the reaction SiH2Br* → SiHBr* + H* on Sc/Si-terminated ScSi(010) (axes c < a < b); harmonic transition-state theory on RPBE//rev-vdW-DF2 (remark: the saddle has no imaginary mode on a rigid slab; a lower minimum than the products' lies just after the saddle); common logarithm of the rate constant of the back reaction in s⁻¹ per site, at 300 °C and unit coverages 9.8
Be-doped antipolar orthorhombic Pbca ZrO2 with 3.12% Be on the cation sites and 1.56% charge-compensating O vacancies on the O sites, in-plane lattice fixed to the polar phase's (001) plane at +2% biaxial strain, most stable orientation of this phase, one Zr31BeO63 special quasirandom structure; HSE06 on r²SCAN+rVV10 geometries (remark: not checked against measurements); energy referenced to the polar Pca21 film -6.9 meV per formula unit